Computed values

Cd2Ga8P8SeS [#6] by PBEsol -> calculated band gap 1.35 eV
Zn2In3, (100) film, about 11 Å thick, with Al for the outermost In by PBEsol -> calculated band gap 0.00 eV
Rh2MnSe6 [P-1] by HSE06 -> calculated band gap 0.00 eV
Ni3Cu2Al intermetallic [#164], (0001) facet, 18.5 Å thick by HSE06 -> calculated band gap 0.00 eV
PtCu3 intermetallic [#139], (100) facet, 3.7 Å thick by WC -> calculated band gap 0.00 eV [lab value: bulk PtCu3 (disordered fcc (A1), Fm-3m): band gap = 0 eV (metallic, no gap)]
(001)-oriented α-BaCu2S2 surface, 20.4 Å thick by PBEsol -> calculated band gap 0.88 eV [lab value: bulk BaCu2S2 (α, Pnma): band gap = 2.3 eV]
RuNi5 intermetallic [#59], (010) facet, 11.2 Å thick by r2SCAN -> calculated band gap 0.00 eV
scandium rhodium gallium silicide (Sc3RhGa3Si2) [#189], (10-10) facet, 5.7 Å thick by HSE06 -> calculated band gap 0.00 eV
VRh2Ga [I4/mmm], (100) surface, 7.8 Å film by LDA -> calculated band gap 0.00 eV
Ni4PdAlGa2 [P4/mmm] by HSE06 -> calculated band gap 0.00 eV
Fe2Pd3Ni, (100) film, about 12 Å thick ({112} on the underlying tetragonal axes), with Mn for the outermost Fe by HSE06 -> calculated band gap 0.00 eV
Na5InO4 [Pmmn], (010) surface, 3.8 Å film by PBEsol -> calculated band gap 0.93 eV
Ag2B2SSe3 [#1] by PBEsol -> calculated band gap 1.56 eV
titanium palladium sulfide (Ti2PdS6) [#2], two-dimensional (2D) nanosheet, 1-layer slab by HSE06+D3 -> calculated band gap 1.03 eV
(010)-oriented Cu2InSeS2 surface [#9], 11.6 Å thick by HSE06 -> calculated band gap 0.00 eV
(0001)-oriented 1T-Li2NiO2 surface, 4.9 Å thick by HSE06 (remark: doubtful: two programs disagree under PBEsol) -> calculated band gap 3.05 eV
Ca2MgAu intermetallic [#123], (110) facet, 7.6 Å thick by HSE06 -> calculated band gap 0.00 eV
BaAlGeF [#129] by BEEF-vdW -> calculated band gap 0.00 eV
yttrium tungsten nitride (YWN3) [#63] by r2SCAN+rVV10+SOC -> calculated band gap 1.45 eV
Ti5C4O [Immm], (001) surface, 22.8 Å film by HSEsol -> calculated band gap 0.00 eV
Ta4VMo intermetallic [#123], (110) facet, 9.0 Å thick by HSE06 -> calculated band gap 0.00 eV
NiCu4Al5 [P4/mmm] by HSE06 -> calculated band gap 0.00 eV
FeCo3Ni4 intermetallic [#160], (11-20) facet, 4.9 Å thick by PBEsol -> calculated band gap 0.00 eV
Sr4Li4Cu3AgO8 [#6] by evGW0@PBEsol -> calculated band gap 3.14 eV
(110)-oriented Heusler ScPd2In surface [#225], 4.6 Å thick by vdW-DF3-opt1 -> calculated band gap 0.00 eV
Pt3Ag [R-3m], (11-20) surface, 5.5 Å film by HISS -> calculated band gap 0.00 eV
CaRh2GeP [I4mm], (100) surface, 8.0 Å film by rVV10 -> calculated band gap 0.00 eV
half-Heusler ScPtSn by BEEF-vdW -> calculated band gap 0.00 eV
ScZr2Zn5 intermetallic [#139] by HSE06 -> calculated band gap 0.00 eV
lanthanum silver silicide (La2AgSi), (010) thin film, ~9 Å thick, indexed on the ordered crystal's axes, outermost Ag replaced by Li by r2SCAN -> calculated band gap 0.00 eV
(100)-oriented BeZn2SSe2 surface [#44], 7.6 Å thick by sX-LDA -> calculated band gap 3.17 eV
indium gallium antimonide (In2Ga3Sb5) [#119], (100) facet, 8.9 Å thick by HSE06 -> calculated band gap 1.02 eV [lab value: bulk Ga0.6In0.4Sb (alloy, F-43m): band gap = 0.4 eV (polycrystal, 300 K, electrical and optical)]